r2SCAN run on Sc₆CO₃N₂ [#12] finished: elastic stiffness constant C46 = -1.3 GPa
r2SCAN run on Ba₂SnGe₂ [#65] finished: elastic stiffness constant C11 = 69.2 GPa, elastic stiffness constant C12 = 25.3 GPa, elastic stiffness constant C13 = 25.5 GPa, elastic stiffness constant C22 = 60.6 GPa, elastic stiffness constant C23 = 18.7 GPa, elastic stiffness constant C33 = 80.3 GPa